Simulation summary

Compound, Space group, System, Theory, Remark, Result
amorphous indium gallium zinc oxide with an atomic ratio of In:Ga:Zn = 1:4:1, -, "O atom (bonded to 1 In and 3 Ga; 2.77 Å from the defect) at an O vacancy holding two H (charge 0; as two H on metals; the missing O was bonded to 3 Ga and 1 Zn; nearest metals Ga at 1.7 Å, Ga at 2.0 Å, Ga at 2.4 Å, Zn at 2.7 Å and Ga at 3.5 Å)", HSE06 on r2SCAN geometries, such values missed their lab check; a learned potential made the glass, NQCC C_Q for ¹⁷O 3.51 MHz
isolated Au adatom at a close-packed step of the Au(100) surface, -, -, PBEsol, the same calculation in r2SCAN+rVV10 missed its lab check on barriers, "terrace hopping barrier, upper terrace 0.707 eV; step-edge diffusion barrier (hopping along the step's foot) 0.477 eV; step-descent barrier by hopping, from the upper step edge 0.818 eV; Ehrlich–Schwoebel barrier for hopping (step-descent saddle energy minus terrace saddle energy) 0.083 eV; Ea for step descent by exchange (initial state at the upper step edge) 0.618 eV; additional step-edge barrier for exchange descent, taken as descent saddle energy minus terrace saddle energy -0.118 eV"
amorphous In-Ga-Zn oxide (In:Ga:Zn = 3:2:1), -, "In atom (bonded to 6 O at 2.11 to 2.23 Å), defect-free, quenched sample 5", r2SCAN with semicore states, "such values missed their lab check, which had only other elements; a learned potential made the glass; the sign means little, as η is near 1", C_Q (e²qQ/h) of ¹¹⁵In 67 MHz
TiRu, Pm-3m, "vacancy-assisted Ni migration, on the Ti sublattice, in a pair with one Ti vacancy", r²SCAN, -, net Bader charge of the Ni atom in the transition state -0.02 e; local magnetic moment on Ni in the transition state 1.10 Bohr magnetons; V_rel (saddle point) -4.4 Å3; nearest nickel-ruthenium distance at the transition state 2.66 Å; nearest nickel-titanium distance at the transition state 2.96 Å
"InAlP2:Mg (P-4m2, 12.5% of Al sites, [Mg] = 1.4×10²¹ cm⁻³)", -, "ordered alloy, periodically repeated neutral dopants, lattice constants fixed at the undoped r2SCAN values, no SOC", r²SCAN, not checked against measurements, band velocity at EF normalised to the undoped value after correction for band folding by the dopant array 0.95; Fermi-surface spectral weight of the unfolded band 81 %; magnesium admixture in the band at the Fermi energy 0.9 %; wavefunction weight of the undoped band on the replaced atom at kF 0.7 %
clean In0.5Ga0.5As(110) surface, -, "surface Ga atom (bonded to 2 As, and to 2 F of the adsorbate; 0.2 Å below the adsorbate-free surface's top heavy atom) beside reacted ClF3 (split into Cl (on As and In), F (on Ga), F (on In) and F (on Ga and In)), coverage 0.69 × 10¹⁴ cm⁻²", r2SCAN on r2SCAN+rVV10 geometries, the alloy is an ordered stand-in; other products may be lower, "ground-state partial charge on Ga from Bader analysis 1.26 e; Q_Bader of Ga (final state, incl. core-hole charge) 1.33 e"
bare (111)-oriented copper surface, -, "W atom (in ClO2W; bonded to 2 O and Cl, and to Cu of the surface) of reacted WO2Cl2 (split into ClO2W (on Cu) and Cl (on Cu)), coverage 1.14 × 10¹⁴ cm⁻²", PBEsol ΔSCF on r2SCAN+rVV10 geometries, "its lab check passed, but had no case like this; its calibration, in a metal, may not carry over; other products may be lower; less sure for a transition metal in a compound", "W 4f7/2 BE (vs. EF, one-point calibration to experiment) 32.83 eV"
fluorinated monoclinic HfO2(-111) surface (18.3 F/nm²), -, "C atom (bonded to 2 H, N and C; C-N 1.46 Å, C-C 1.53 Å; one of 3 alike) of intact adsorbed Hf(NEtMe)4, coverage 0.76 × 10¹⁴ cm⁻²", HSE06 ΔSCF on r2SCAN+rVV10 geometries, "not checked against measurements; the surface is metastable, as it has a lower form; a bond of the surface opens", "EB(C 1s) − EB(C 1s of C bonded to 2 H, N and C in gas-phase Hf(NEtMe)4) 0.86 eV"
zinc-blende BN, -, "Mn_B defect, charge +2, spin 1, about Td symmetry, nucleus: B with 4 N at 1.54 to 1.58 Å, 2.63 Å from the atom with the most spin, mean of 12 alike", r2SCAN on HSE06 geometries, in a test radical the isotropic part was over 25% off the all-electron value, ¹¹B isotropic HFCC 7.71 MHz; A_dip(¹¹B) (A∥ = A_iso + 2A_dip) 1.76 MHz
NH-terminated TiN(111) (1 ML of NH on the sites of the next N layer), -, "surface Ti atom (bonded to 3 N, and to F of the adsorbate; 0.7 Å above the adsorbate-free surface's top heavy atom) beside reacted NF3 (split into F2HN (with H from the slab, with no bond to the surface) and F (on Ti)), coverage 1.08 × 10¹⁴ cm⁻²", PBEsol ΔSCF on r2SCAN+rVV10 geometries, "its lab check passed, but had no case like this; an idealized termination; its calibration, in a metal, may not carry over; other products may be lower", "Ti 2p3/2 BE (vs. EF, one-point calibration to experiment) 455.54 eV"
aqueous cleavage of the Si-O bond of Si(C(CH3)3)(CH3)2-OSiH3 (a cluster model of a silylated oxide or low-k film) by water, -, "+3 explicit H2O, pure H2O, direct, no adduct", ωB97M-V/SMD//B3LYP-D4, this method missed its lab check, "ΔEel(separated reactants → reactant complex) -28.1 kJ/mol; electronic energy of the transition state relative to the separated reactants (Si-O forms, Si-O breaks and 4 H transfers) 107.7 kJ/mol; electronic energy ΔE of the product complex referenced to the free reactants -17.3 kJ/mol"
amorphous In-Zn oxide (In:Zn = 1:5), -, "O atom (bonded to 4 Zn; 3.62 Å from the defect) at interstitial H (charge -1; as H on metal; nearest metals Zn at 1.7 Å, In at 1.9 Å, In at 2.8 Å, Zn at 2.8 Å and Zn at 2.9 Å)", r²SCAN, "such values missed their lab check; a learned potential made the glass; usually not the lowest form at this charge; the sign means little, as η is near 1", NQCC C_Q for ¹⁷O 0.63 MHz; ηQ 0.99
amorphous In-Zn-O with In:Zn = 1:2, -, "In atom (bonded to 6 O; 2.62 Å from the defect) at an O vacancy holding two H (charge +2; as one H on metal and a hydroxyl; the missing O was bonded to 1 In and 3 Zn; nearest metals Zn at 1.7 Å, In at 1.9 Å, Zn at 2.2 Å, Zn at 2.7 Å and In at 3.3 Å)", r²SCAN, "such values missed their lab check, which had only other elements; a learned potential made the glass", C_Q (e²qQ/h) of ¹¹⁵In -116 MHz; ηQ 0.61
rutile-structured SnO2(110) after surface fluorination to 9.3 F/nm², -, "reaction Sn* + 4 F* + 4 CH3OH(g) → Sn vacancy + Sn(OCH3)4(g) + 4 HF(g) at a top Sn atom (originally bonded to 5 O and 1 F), surface area of 1.29 nm² per cell", RPBE//r2SCAN+rVV10, r2SCAN+rVV10 missed its lab check on which materials etch; sensitive to the slab's thickness, "overall reaction energy, normalized per atom removed 4.14 eV"
elementary step SiHCl3* → SiHCl2* + Cl* on the Si termination of tetragonal WSi2(112) at 6.4 nm⁻² Br precoverage, -, in-plane cell area 1.24 nm², RPBE//rev-vdW-DF2, "not checked against measurements; the surface itself rearranges; the layer rearranges into a higher form than its reference, and a lower one may exist; the layer has a lower arrangement that the search missed", "reaction energy E_rxn, non-interacting separate adsorbates 1.64 eV"
wurtzite-phase ZnO (0001) layer between two grounded C-terminated TaC (111) contacts, -, "tFE = 8 cation layers, TaC (rock salt) strained to the FE, abrupt interfaces, single domain", PBEsol with a finer k-mesh on r2SCAN+rVV10 geometries, "the same calculation in r2SCAN+rVV10 missed its lab check; carriers spilled into the film in r2SCAN+rVV10, so barriers and fields reflect a pinned band edge, not the interface; includes any change in the interface's bonding", change in electron Schottky barrier height on polarization reversal (P away from minus toward the electrode) -1.50 eV